DFT-LDA gives InI [Cmcm] (remark: doubtful: it includes the strain energy of another functional's geometry) a ΔE<sub>f</sub> of -0.69 eV atom⁻¹. In the lab, InI (Cmcm) shows a formation enthalpy of -116 kJ/mol (298 K).
MACE-MPA-0 (machine-learned potential) gives MoSiC2 [P63mc] a ΔE<sub>f</sub> of 0.13 eV atom⁻¹.
revPBE gives Ta<sub>2</sub>MoCo [Fm-3m] (remark: doubtful: it includes the strain energy of another functional's geometry) a ΔE<sub>f</sub> of -0.14 eV atom⁻¹.
PET-OMat-S (machine-learned potential) gives PtNiGe<sub>2</sub> [Pmc2<sub>1</sub>] a ΔE<sub>f</sub> of -0.38 eV atom⁻¹.
r2SCAN meta-GGA predicts that GaAlO3 [Cm] (remark: doubtful: it includes the strain energy of another functional's geometry) has a ΔE<sub>f</sub> of -2.72 eV atom⁻¹.
DFT (PBE) predicts that RuNiSi<sub>2</sub> [Pmn2<sub>1</sub>] has a ΔE<sub>f</sub> of -0.59 eV atom⁻¹.
DFT (PBE) gives ZrMoGe<sub>2</sub>Si<sub>2</sub> [Amm2] a ΔE<sub>f</sub> of -0.27 eV atom⁻¹.
DFT (PBEsol) predicts that Fe<sub>2</sub>Co<sub>4</sub>MnNi [P4/mmm] (SL with (m, n) = (1, 1)) (remark: doubtful) has a ΔE<sub>f</sub> of -0.01 eV atom⁻¹.